compound; case; method; remark; net growth per cycle (GPC) of Al at 300 °C [atoms/nm²]; net growth per cycle (GPC) of Cu at 300 °C [atoms/nm²]
thermal ALD of CuAl2 on Al/Cu-terminated θ-CuAl2(101) from [Cu(Me-amd)]2, then Al(C2H5)3; doses: 10 Pa for 2 s then 100 Pa for 10 s, with 5 s purges, Me-amd: N,N'-dimethylacetamidinate; a mean-field microkinetic model on optB88-vdW//rev-vdW-DF2 (worse than guessing on published processes); "this model missed its lab check; growth from the precursor alone may be false; the precursor already loosens a ligand as it lands; the model has no sink for the precursor's carbon, so any that stays limits growth; saturation is unsure, as dense layers rebuild the surface; no growth of CuAl2, with solid C favoured; that may be false, as this functional puts deposition too far uphill; the co-reactant alone keeps depositing its own metal"; 0.00; 0.067